CsKH2F4 (I422) by DFT-PBE (remark: doubtful: it includes the strain energy of another functional's geometry) => mixing enthalpy with respect to I4/mcm CsHF2 and I4/mcm KHF2 18.90 meV/atom